Li2Hg3PbBi4 (space group P4/mmm) / r2SCAN / net moment: 0.0 μB/atom
Cs6Tl4Ca5Cl20 (space group Imm2) / r²SCAN+rVV10 / net moment: 0.0 μB/atom
Sr4O3(O2) (space group R-3m) / r2SCAN / net moment: 0.0 μB/atom
HfS3 (space group P2_1/m) / r2SCAN / net moment: 0.0 μB/atom
Th2CH3 (space group P-3m1) / r2SCAN / net moment: 0.0 μB/atom
KPd3IrTe5 (space group R3m) / r²SCAN+rVV10 / net moment: 0.0 μB/atom
Li2MgS2 (space group P-3m1) / HSE06 / net moment: 0.0 μB/atom
CsCd4As2I3 (space group P-4m2) / r2SCAN / net moment: 0.0 μB/atom
Ra3Co(CN)3 (space group P63/m) / r2SCAN / net moment: 0.0 μB/atom
Ca(OH)I (space group C2/m) / r²SCAN+rVV10 / net moment: 0.0 μB/atom
LiLa6Sb (space group Fm-3m) / PBEsol / net moment: 0.0 μB/atom
K3V(O2)4 (space group I-42m) / r2SCAN / net moment: 0.0 μB/atom